Calculated properties

## saddle point for the gas-phase RhCl(CO)2 + SiH2I2 → RhI(CO)2 + SiH2ClI ligand-exchange reaction, reaction path with 2S+1 = 1
ωB97X-D3(BJ) results
abs(ν_imag): 77 cm^-1
overall charge on the first reactant's atoms by Hirshfeld (stockholder) partitioning: 0.07 e

## GaF3 + SiH4 → Ga(SiH3)F2 + HF silylation transition state in the gas phase, reaction path with 2S+1 = 1
ωB97X-D3(BJ) results
abs(ν_imag): 1203 cm^-1
r(Ga–H) for the extra bond linking the two reactants: 1.81 Å
Mayer bond index of the additional Ga–H bond joining the two reactants: 0.17
overall charge on the first reactant's atoms by Hirshfeld (stockholder) partitioning: -0.17 e

## first-order saddle point on the gas-phase potential energy surface for CH3CH2OH + SiH(NH2)3 → H2 + Si(NH2)3(OCH2CH3), singlet path; second reactant: a molecular model of a hydride on nitride; surface modeled: silicon nitride
ωB97X-D3(BJ) results
abs(ν_imag): 976 cm^-1
r(H–Si) for the extra bond linking the two reactants: 1.92 Å
Mayer bond index of the additional H–Si bond joining the two reactants: 0.15
overall charge on the first reactant's atoms by Hirshfeld (stockholder) partitioning: 0.11 e

## transition state of the gas-phase abstraction Ru(C2H5)Cp(CO)2 + NH2 → Ru(CH3CH)Cp(CO)2 + NH3, doublet-state reaction
ωB97X-D3(BJ) results
abs(ν_imag): 1435 cm^-1
overall charge on the first reactant's atoms by Hirshfeld (stockholder) partitioning: 0.09 e
integrated spin density on the atoms of reactant 1: 0.45

## transition state of the gas-phase abstraction CuCl + SiCl3 → Cu + SiCl4, doublet-state reaction
ωB97X-D3(BJ) results
abs(ν_imag): 87 cm^-1
r(Cu–Si) for the extra bond linking the two reactants: 2.36 Å
Mayer bond index of the additional Cu–Si bond joining the two reactants: 0.63
overall charge on the first reactant's atoms by Hirshfeld (stockholder) partitioning: 0.15 e
integrated spin density on the atoms of reactant 1: 0.63

## transition state of the gas-phase reaction Ru(tmm)(CO)2 + Si(CH3)(OSiH3)3 → Ru(Si(OSiH3)3)(CH3)(tmm)(CO)2, singlet path; second reactant: a molecular model of a methyl; surface modeled: a low-k organosilicate; tmm: trimethylenemethane
ωB97X-D3(BJ) results
abs(ν_imag): 163 cm^-1
overall charge on the first reactant's atoms by Hirshfeld (stockholder) partitioning: 0.15 e

## the transition state of the gas-phase ligand exchange VOCl3 + BH3 → VH(O)Cl2 + BH2Cl, singlet path, step 1 of 2
ωB97X-D3(BJ) results
abs(ν_imag): 130 cm^-1
r(V–B) for the extra bond linking the two reactants: 2.68 Å
Mayer bond index of the additional V–B bond joining the two reactants: 0.19
overall charge on the first reactant's atoms by Hirshfeld (stockholder) partitioning: 0.20 e

## transition structure for MoH(NH2)Cl4 formation from MoCl4 and NH3 by gas-phase oxidative addition, on the S = 1 surface
ωB97X-D3(BJ) results
abs(ν_imag): 75 cm^-1
r(Cl–N) for the extra bond linking the two reactants: 2.34 Å
Mayer bond index of the additional Cl–N bond joining the two reactants: 0.39
overall charge on the first reactant's atoms by Hirshfeld (stockholder) partitioning: 0.00 e
integrated spin density on the atoms of reactant 1: 1.46

## activated complex in the gas-phase conversion of HfI4 and Si(NH2)4 into Hf(NHSi(NH2)3)I3 and HI, singlet path; second reactant: a molecular model of an amino group; surface modeled: silicon nitride
ωB97X-D3(BJ) results
remark: another of the model's groups binds in the highest saddle, which may lie too low
abs(ν_imag): 394 cm^-1
r(Hf–N) for the extra bond linking the two reactants: 2.34 Å
Mayer bond index of the additional Hf–N bond joining the two reactants: 0.52
overall charge on the first reactant's atoms by Hirshfeld (stockholder) partitioning: -0.10 e

## transition state of the gas-phase abstraction MoH2Cp2 + CH3 → MoHCp2 + CH4, doublet-state reaction
ωB97X-D3(BJ) results
abs(ν_imag): 235 cm^-1
overall charge on the first reactant's atoms by Hirshfeld (stockholder) partitioning: 0.01 e
integrated spin density on the atoms of reactant 1: 0.18

## transition state for gas-phase abstraction from TiBr4 by atomic hydrogen to give TiBr3 and HBr, doublet-state reaction
ωB97X-D3(BJ) results
abs(ν_imag): 1272 cm^-1
overall charge on the first reactant's atoms by Hirshfeld (stockholder) partitioning: -0.01 e
integrated spin density on the atoms of reactant 1: 0.37

## transition state of the gas-phase silylation MoH2Cp2 + SiH4 → MoH2(SiH3)Cp + CpH, reaction path with 2S+1 = 1
ωB97X-D3(BJ) results
abs(ν_imag): 719 cm^-1
r(Mo–H) for the extra bond linking the two reactants: 1.72 Å
Mayer bond index of the additional Mo–H bond joining the two reactants: 0.51
r(H–Si) for the extra bond linking the two reactants: 2.02 Å
Mayer bond index of the additional H–Si bond joining the two reactants: 0.19
overall charge on the first reactant's atoms by Hirshfeld (stockholder) partitioning: 0.18 e

## transition state of the gas-phase reaction Si(OCH3)3(CH2CH2CH3) + SiH3NHSiH3 → Si(OCH3)2(N(SiH3)2)(CH2CH2CH3) + CH3OH, singlet path; second reactant: a molecular model of an imide bridge; surface modeled: silicon nitride
ωB97X-D3(BJ) results
abs(ν_imag): 754 cm^-1
overall charge on the first reactant's atoms by Hirshfeld (stockholder) partitioning: 0.15 e

## transition structure for RhH(SiH3)Cl3 formation from RhCl3 and SiH4 by gas-phase oxidative addition, step 1 of 2 on the singlet surface
ωB97X-D3(BJ) results
abs(ν_imag): 68 cm^-1
overall charge on the first reactant's atoms by Hirshfeld (stockholder) partitioning: -0.10 e

## InCl3 + SiH2Cl2 → In(SiHCl2)Cl2 + HCl silylation transition state in the gas phase, reaction path with 2S+1 = 1
ωB97X-D3(BJ) results
abs(ν_imag): 1214 cm^-1
r(In–H) for the extra bond linking the two reactants: 1.99 Å
Mayer bond index of the additional In–H bond joining the two reactants: 0.14
overall charge on the first reactant's atoms by Hirshfeld (stockholder) partitioning: -0.05 e

## TS for gas-phase protolytic ligand exchange between TaF5 and HN(CH3)2 forming Ta(N(CH3)2)F4 with release of HF, reaction path with 2S+1 = 1
ωB97X-D3(BJ) results
abs(ν_imag): 152 cm^-1
overall charge on the first reactant's atoms by Hirshfeld (stockholder) partitioning: -0.16 e

## gas-phase insertion TS for Al(CH3)2Cl + SiH2 → Al(SiH2Cl)(CH3)2, step 2 of 2 on the singlet surface
ωB97X-D3(BJ) results
abs(ν_imag): 45 cm^-1
overall charge on the first reactant's atoms by Hirshfeld (stockholder) partitioning: -0.01 e

## transition state of the gas-phase reaction HfCpCl3 + SiH3OSiOSiH3 → Hf(SiCl(OSiH3)2)CpCl2, singlet path, step 2 of 2; second reactant: a molecular model of a twofold Si, which is a silylene; surface modeled: silica
ωB97X-D3(BJ) results
remark: another of the model's groups binds in the highest saddle, which may lie too low
abs(ν_imag): 71 cm^-1
overall charge on the first reactant's atoms by Hirshfeld (stockholder) partitioning: 0.02 e

## the transition state of the gas-phase reaction HfCp2Cl2 + cyclo[NHSiH2NHSiH2] → Hf(cyclo[NSiH2NHSiH2])Cp2Cl + HCl, singlet path; second reactant: a molecular model of a silazane ring of two Si; surface modeled: silicon nitride
ωB97X-D3(BJ) results
abs(ν_imag): 501 cm^-1
overall charge on the first reactant's atoms by Hirshfeld (stockholder) partitioning: 0.06 e

## saddle point for the gas-phase ZnCl2 + Si2H6 → ZnHCl + SiH3SiH2Cl ligand-exchange reaction, reaction path with 2S+1 = 1
ωB97X-D3(BJ) results
abs(ν_imag): 300 cm^-1
r(Zn–Si) for the extra bond linking the two reactants: 2.78 Å
Mayer bond index of the additional Zn–Si bond joining the two reactants: 0.22
overall charge on the first reactant's atoms by Hirshfeld (stockholder) partitioning: 0.00 e

## saddle point for the gas-phase SiHCl3 + AlI3 → SiCl3I + AlHI2 ligand-exchange reaction, reaction path with 2S+1 = 1
ωB97X-D3(BJ) results
abs(ν_imag): 82 cm^-1
r(Si–Al) for the extra bond linking the two reactants: 2.95 Å
Mayer bond index of the additional Si–Al bond joining the two reactants: 0.17
overall charge on the first reactant's atoms by Hirshfeld (stockholder) partitioning: -0.06 e

## gas-phase insertion TS for GeCl4 + SiF2 → GeCl3SiClF2, reaction path with 2S+1 = 1
ωB97X-D3(BJ) results
abs(ν_imag): 196 cm^-1
overall charge on the first reactant's atoms by Hirshfeld (stockholder) partitioning: -0.01 e

## the transition state of the gas-phase ligand exchange MoO2Cl2 + Al(CH3)3 → MoO2(CH3)Cl + Al(CH3)2Cl, singlet path
ωB97X-D3(BJ) results
abs(ν_imag): 92 cm^-1
r(O–Al) for the extra bond linking the two reactants: 2.04 Å
Mayer bond index of the additional O–Al bond joining the two reactants: 0.33
overall charge on the first reactant's atoms by Hirshfeld (stockholder) partitioning: 0.20 e

## the transition state of the gas-phase silylation SiH(CH3)3 + SiH4 → CH3SiH(CH3)SiH3 + CH4, singlet path
ωB97X-D3(BJ) results
abs(ν_imag): 1231 cm^-1
r(Si–H) for the extra bond linking the two reactants: 1.68 Å
Mayer bond index of the additional Si–H bond joining the two reactants: 0.30
overall charge on the first reactant's atoms by Hirshfeld (stockholder) partitioning: 0.18 e

## the transition state of the gas-phase reaction HfCpCl3 + SiH3NHSiH3 → Hf(N(SiH3)2)CpCl2 + HCl, singlet path; second reactant: a molecular model of an imide bridge; surface modeled: silicon nitride
ωB97X-D3(BJ) results
abs(ν_imag): 152 cm^-1
r(Hf–Si) for the extra bond linking the two reactants: 3.11 Å
Mayer bond index of the additional Hf–Si bond joining the two reactants: 0.12
overall charge on the first reactant's atoms by Hirshfeld (stockholder) partitioning: 0.08 e

## transition-state structure for vapor-phase formation of Si(CH3)3(CH2SiH2CH2SiH2Cl) from SiCl(CH3)3 and cyclo-(CH2SiH2CH2SiH2), singlet path; second reactant: a molecular model of a carbosilane ring of two Si; surface modeled: a low-k organosilicate
ωB97X-D3(BJ) results
remark: another of the model's groups binds in the highest saddle, which may lie too low
abs(ν_imag): 159 cm^-1
r(Si–H) for the extra bond linking the two reactants: 2.02 Å
Mayer bond index of the additional Si–H bond joining the two reactants: 0.13
overall charge on the first reactant's atoms by Hirshfeld (stockholder) partitioning: -0.13 e

## saddle point for the gas-phase SiH(CH3)3 + AlCl3 → SiHCl(CH3)2 + Al(CH3)Cl2 ligand-exchange reaction, reaction path with 2S+1 = 1
ωB97X-D3(BJ) results
abs(ν_imag): 293 cm^-1
overall charge on the first reactant's atoms by Hirshfeld (stockholder) partitioning: 0.17 e

## first-order saddle point on the gas-phase potential energy surface for MoOF4 + SiCl(OSiH3)3 → MoOClF3 + SiF(OSiH3)3, singlet path; second reactant: a molecular model of a chloride; surface modeled: silica
ωB97X-D3(BJ) results
abs(ν_imag): 91 cm^-1
overall charge on the first reactant's atoms by Hirshfeld (stockholder) partitioning: 0.04 e

## Si(CH3)4 + SiH4 → CH3Si(CH3)2SiH3 + CH4 silylation transition state in the gas phase, reaction path with 2S+1 = 1
ωB97X-D3(BJ) results
abs(ν_imag): 1062 cm^-1
r(Si–H) for the extra bond linking the two reactants: 1.71 Å
Mayer bond index of the additional Si–H bond joining the two reactants: 0.28
overall charge on the first reactant's atoms by Hirshfeld (stockholder) partitioning: 0.22 e

## the transition state of the gas-phase ligand exchange SiCl(CH3)3 + BH3 → SiHCl(CH3)2 + BH2CH3, singlet path
ωB97X-D3(BJ) results
abs(ν_imag): 152 cm^-1
r(Si–B) for the extra bond linking the two reactants: 2.22 Å
Mayer bond index of the additional Si–B bond joining the two reactants: 0.33
overall charge on the first reactant's atoms by Hirshfeld (stockholder) partitioning: 0.21 e

## transition state of the gas-phase reaction Hf(CH3O)(MeCp)2(CH3) + Si(NH2)4 → Hf(CH3O)(MeCp)2(NH2) + Si(CH3)(NH2)3, singlet path; second reactant: a molecular model of an amino group; surface modeled: silicon nitride
ωB97X-D3(BJ) results
remark: another of the model's groups binds in the highest saddle, which may lie too low
abs(ν_imag): 184 cm^-1
r(Hf–Si) for the extra bond linking the two reactants: 3.02 Å
Mayer bond index of the additional Hf–Si bond joining the two reactants: 0.16
r(Hf–N) for the extra bond linking the two reactants: 2.62 Å
Mayer bond index of the additional Hf–N bond joining the two reactants: 0.33
overall charge on the first reactant's atoms by Hirshfeld (stockholder) partitioning: -0.16 e

## transition state of the gas-phase ligand exchange MoO2Cl2 + Al(N(CH3)2)3 → MoO2(N(CH3)2)Cl + Al(N(CH3)2)2Cl, step 1 of 2 on the singlet surface
ωB97X-D3(BJ) results
abs(ν_imag): 60 cm^-1
overall charge on the first reactant's atoms by Hirshfeld (stockholder) partitioning: -0.18 e